conversion of surface-bound Al(CH$_{3}$)$_{3}$ and RhCl(CO)$_{2}$ into surface-bound Al(CH$_{3}$)$_{3}$Cl and Rh(CO)$_{2}$ on Rh(111) / harmonic transition-state theory on RPBE//rev-vdW-DF2 (remark: only an estimate, as no saddle converged) / log10 of the forward rate constant in s⁻¹ (200 °C, per site at unit coverages): 1.4 / log10 of the forward rate constant in s⁻¹ (300 °C, per site at unit coverages): 3.0 / log10 of the forward rate constant in s⁻¹ (400 °C, per site at unit coverages): 4.2